1. clean (010) face of orthorhombic NiSi (Pnma, shortest axis b), surface Ni atom (bonded to 4 Si, and to Cl of the adsorbate; 0.2 Å above the adsorbate-free surface's top heavy atom) beside intact adsorbed SiMe3Cl, adsorption density 0.89 nm⁻²: RPBE ΔSCF on r2SCAN+rVV10 geometries (remark: its lab check passed, but had no case like this; the thin slab distorts; the surface is metastable, as it has a lower form; at best metastable, as a reacted form is lower) Ni 2p3/2 binding energy shift relative to the substrate peak -0.87 eV